ordered Mg0.25Cd0.25Zn0.5S (space group I-42m) was studied in r2SCAN, where its hole effective mass m_h* in the (001) plane equals 0.98 m₀ and its hole effective mass along c equals 1.1 m₀. Y3Rh8Bi (space group R3m) was studied in r2SCAN, where its CIELAB lightness equals 83, its a* value equals 1, its CIELAB yellow-blue coordinate b* equals 6 and its chroma in the CIE L*a*b* colour space equals 6. Within r2SCAN, Mg14ZrCu (space group Amm2) is found to have a zirconium electric field gradient (V_zz) of 3.46 ×10²¹ V/m², a η of the EFG at Zr of 0.42, a Zr quadrupolar coupling constant C_Q (absolute value) of 14.7 MHz, a position of the highest-frequency peak in the zirconium NQR spectrum of 4.28 MHz, a copper electric field gradient (V_zz) of -4.49 ×10²¹ V/m² and a η of the EFG at Cu of 0.17. Within r2SCAN, LaYIn2 (space group Pmmm) is found to have a compression modulus of 55 GPa. Li2NiO3 (space group C2/m) was studied in r2SCAN+U, where its elastic modulus c46 equals -2.5 GPa. MnAl2WO8 (space group Cmmm) was studied in HSE06, where its largest absolute integrated magnetization in any Mn atomic sphere equals 2.60 μB. Within r2SCAN, K2Zn3SiAs4 (space group C222) is found to have a heat of formation of -0.45 eV/atom. Within r2SCAN+rVV10, CsNa2LaCl6 (space group R3) is found to have a volume of 29.6 Å³/atom. Within r2SCAN+rVV10, Ag3AsSe4 (space group Pmn21) is found to have a hull distance of 39 meV/atom, a cohesive energy per atom of 3.01 eV/atom and a theoretical density of 6.03 g cm⁻³. Within r2SCAN, Ca2Ir2Si2C (space group C2/m) is found to have a maximum ρλ over the transport axes of 46.2 ×10⁻¹⁶ Ω m². Within r2SCAN, Sc5MgCu4 (space group P4/mmm) is found to have an unscreened free-electron (Drude) plasma energy of 4.50 eV, a smallest principal Drude plasma energy ħω_p of 3.80 eV, a lowest bulk plasmon energy of 12.84 eV, a plasmonic FOM (−Re ε/Im ε) at 633 nm of 0.43, a percentage of solar radiation absorbed by an opaque slab of 41 % and a T_lum (film thickness 10 nm) of 44 %. Within HSE06, C17H15NS (space group P21) is found to have a theoretical band gap E_g of 3.40 eV. Within r2SCAN, Ca5Ga2Ge (space group I4/mcm) is found to have a maximum ρλ over the transport axes of 37.3 ×10⁻¹⁶ Ω m² and a transport spin polarization of 0.0 %. C14H4N2O8Zn2 (space group P42/mnm) was studied in r2SCAN+rVV10 shifted to the HSE06 gap, where its zero-frequency electronic refractive index equals 1.57, its optical permittivity ε_opt equals 2.46, its index of refraction n for 589 nm light equals 1.60, its optical birefringence (λ → ∞) equals 0.221, its refractive-index anisotropy at 589 nm equals 0.252 and its ν_d equals 21. La6Ge3N2 (space group I4/mmm) was studied in r2SCAN, where its percentage of solar radiation absorbed by an opaque slab equals 59 %, its T_lum (film thickness 10 nm) equals 35 %, its spectral width of the hyperbolic regime equals 0.00 eV and its average imaginary part of the interband relative permittivity (800–2500 nm) equals 15. Ce4Ge5Si2 (space group P2/m) was studied in r2SCAN, where its volume equals 22.5 Å³/atom.